Simulation summary

Task: estimate the VASP (PBEsol with hybrid band edges) result for CuInSe2:Zn ([Zn] = 10^18 cm⁻³, growth temperature 900 °C, anion share 1, Cu share 1) (remark: a lower limit).
Answer: log10 of the solubility limit in cm⁻³ 21.50

Q: What does VASP (PBEsol) give for CuGaSe2:Li ([Li] = 10^19 cm⁻³, growth temperature 800 °C, anion share 1, Cu share 1) (remark: a lower limit)?
A: The log10 of the solubility limit in cm⁻³ is 21.50.

Q: What does our DFT code (r2SCAN) give for CuAlS2:Zn ([Zn] = 10^18.5 cm⁻³, growth temperature 600 °C, anion share 0.7, Cu share 1)?
A: The log10 of the solubility limit in cm⁻³ is 20.73 and the μ − μ_sat is -0.600 eV.

Q: What does HSE (33% exact exchange) defect and phase energies with PBEsol corrections in mass action give for GaAs, doped with 10^19 cm⁻³ Zn, grown at 850 °C with anion share 0.5 and 10^−1 bar of hydrogen, annealed at 450 °C?
A: The log10 of the solubility limit in cm⁻³ is 20.01 and the μ − μ_sat is -0.472 eV.

Task: estimate the HSE06 defect energies in mass-action equilibrium result for Cu2O, doped with 10^15.1 cm⁻³ Li, grown at 630 °C with anion share 1.
Answer: log10 of the solubility limit in cm⁻³ 21.30

Task: estimate the HSE (33% exact exchange) defect and phase energies in mass action result for GaP with 5% AlP, doped with 10^18.4 cm⁻³ Zn, grown at 1000 °C with anion share 0.55 and 10^−1 bar of hydrogen, annealed at 475 °C.
Answer: log10 of the solubility limit in cm⁻³ 19.62 and μ − μ_sat -0.553 eV

Task: estimate the VASP (PBEsol with hybrid band edges) result for ZnSe with Li impurities at 10^19.5 cm⁻³, grown at 1000 °C under conditions corresponding to 1 on a scale from anion-poor (0) to anion-rich (1).
Answer: log10 of the solubility limit in cm⁻³ 20.82 and μ − μ_sat -0.254 eV

Q: What does HSE (33% exact exchange) defect and phase energies in mass action give for ZnTe grown in a hydrogen ambient (10^0 bar, 1000 °C, anion share 0.7) with Li at a doping level of 10^16.3 cm⁻³ and given a post-growth anneal at 450 °C?
A: The log10 of the solubility limit in cm⁻³ is 20.46 and the μ − μ_sat is -1.20 eV.